Computed values

Ge-doped tetragonal Hf0.5Zr0.5O2 (P42/nmc) with 6.25% of the cation sites substituted, epitaxial constraint: polar phase (111), biaxial strain +2%, orientation of lowest energy for this phase, 1 SQS, Hf15Zr15Ge2O64
functional: r²SCAN+rVV10
remark: the tetragonal cell is distorted, and is tetragonal only on average
mean Born effective charge of Ge: 3.90 e
mean Born effective charge of Hf: 5.24 e
mean Born effective charge of Zr: 5.33 e
mean Born effective charge of O: -2.60 e